DFT results

Compound & Symmetry & System & Functional & Remark & Result \\
\hline
am-HfO$_2$ with a surface OH concentration of 6.7 per nm² & - & surface O atom (bonded to H and Hf, and to Ta of the adsorbate; donating an H bond to O; 0.1 Å below the adsorbate-free surface's top heavy atom) beside intact adsorbed Ta(NMe2)5, areal coverage of 0.84 per square nanometer & r2SCAN+rVV10 & one small patch, and a learned potential made the glass; a bond of the surface opens & bond length O-H 1.02 Å; bond length O-Hf 2.09 Å; bond length O-Ta (to the adsorbate) 2.05 Å; hydrogen-bond length from H to its acceptor (donated to O) 1.48 Å \\
Pt$_2$Al$_3$ & P$\bar{3}$m1, trigonal & freestanding 1.06 nm (01$\bar{1}$2) film, 15-layer slab at 300 K, current in the [01$\bar{1}$$\bar{1}$] direction & r²SCAN & not checked against measurements & ballistic conductance per width (Fermi level shifted by -0.2 eV) 4.90 G₀/nm; ballistic conductance per width (Fermi level shifted by -0.1 eV) 3.69 G₀/nm; ballistic conductance per width (Fermi level shifted by +0.1 eV) 3.69 G₀/nm; ballistic conductance per width (Fermi level shifted by +0.2 eV) 3.98 G₀/nm \\
an O vacancy with added S near the interface of nitrided SiO2 on the polar faces of 4H-SiC & - & 0.9 Å into the amorphous SiO2 from interface 1, the Si face, (0001), of 4H-SiC against nitrided SiO2 & HISS & one site in one model; not checked against measurements & binding energy (positive if bound) relative to a free S atom (charge 0 before and after) 4.86 eV; binding energy (positive if bound) relative to a free S atom (Fermi level at the VBM of 4H-SiC) 3.71 eV; binding energy (positive if bound) relative to a free S atom (Fermi level at mid-gap of 4H-SiC) 4.86 eV; binding energy (positive if bound) relative to a free S atom (Fermi level at the CBM of 4H-SiC) 4.86 eV \\
Ni(CO)4 adsorbed on Ni-terminated δ-Ni2Si(100) (axes b < a < c) precovered with 5.7 CH3 per nm² & - & 1.05 nm² cell & r2SCAN+rVV10//rev-vdW-DF2 & the same calculation in rev-vdW-DF2 missed its lab check on clean surfaces; the layer rearranges into a higher form than its reference, and a lower one may exist; it may split as it lands & adsorption energy (negative if bound) -1.55 eV \\